DFT results

Ca$_{2}$MgRh$_{2}$Sn$_{3}$ in #8 | r²SCAN | elastic constant (C46): 2.1 GPa
SrB$_{6}$ in #221 | r²SCAN | elastic constant (C11): 435 GPa | elastic constant (C12): 11.8 GPa | elastic constant (C44): 79.9 GPa
V3WMo in C2/m | r²SCAN | elastic constant (C11): 297 GPa | elastic constant (C12): 197 GPa | elastic constant (C13): 214 GPa | elastic constant (C22): 293 GPa | elastic constant (C23): 213 GPa | elastic constant (C33): 253 GPa
TaNS in R-3m | r2SCAN+rVV10 | elastic constant (C11): 234 GPa | elastic constant (C12): 84.4 GPa | elastic constant (C13): 20.9 GPa | elastic constant (C33): 55.7 GPa | elastic constant (C44): 10.8 GPa | elastic constant (C14): 2.8 GPa
Sr2CaO3 in P-3m1 | r²SCAN | elastic constant (C11): 181 GPa | elastic constant (C12): 57.7 GPa | elastic constant (C13): 59.2 GPa | elastic constant (C33): 185 GPa | elastic constant (C44): 68.6 GPa | elastic constant (C14): 3.7 GPa
CaGa3Ge in Cm | r²SCAN | elastic constant (C11): 72.4 GPa | elastic constant (C12): 40.1 GPa | elastic constant (C13): 37.5 GPa | elastic constant (C22): 114 GPa | elastic constant (C23): 30.4 GPa | elastic constant (C33): 122 GPa
C$_{9}$H$_{10}$Cl$_{2}$CuN$_{2}$ in #2 | r2SCAN+rVV10 | elastic constant (C44): 4.1 GPa | elastic constant (C55): 9.1 GPa | elastic constant (C66): 4.9 GPa | elastic constant (C14): -1.3 GPa | elastic constant (C15): 2.4 GPa | elastic constant (C16): 1.7 GPa
TiVW in #156 | r²SCAN | elastic constant (C11): 268 GPa | elastic constant (C12): 154 GPa | elastic constant (C13): 117 GPa | elastic constant (C33): 281 GPa | elastic constant (C44): 81.6 GPa | elastic constant (C14): -3.6 GPa
C$_{7}$H$_{8}$ClNO$_{6}$ in #2 | r2SCAN+rVV10 | elastic constant (C24): 1.7 GPa | elastic constant (C25): -1.8 GPa | elastic constant (C26): 9.8 GPa | elastic constant (C34): -2.4 GPa | elastic constant (C35): -3.0 GPa | elastic constant (C36): 3.3 GPa
IrOF2 in Pca21 | r2SCAN+rVV10 (remark: elastically unstable) | elastic constant (C11): 215 GPa | elastic constant (C12): 26.9 GPa | elastic constant (C13): 98.0 GPa | elastic constant (C22): 86.4 GPa | elastic constant (C23): 25.4 GPa | elastic constant (C33): 205 GPa
C$_{14}$H$_{14}$CoN$_{2}$O$_{8}$ in #2 | r2SCAN+rVV10 | elastic constant (C11): 44.3 GPa | elastic constant (C12): 17.8 GPa | elastic constant (C13): 28.6 GPa | elastic constant (C22): 25.4 GPa | elastic constant (C23): 24.2 GPa | elastic constant (C33): 163 GPa
Hf2NiPd in C2/m | r²SCAN | elastic constant (C44): 48.6 GPa | elastic constant (C55): 53.0 GPa | elastic constant (C66): 41.0 GPa | elastic constant (C15): -4.1 GPa | elastic constant (C25): -7.9 GPa | elastic constant (C35): 10.1 GPa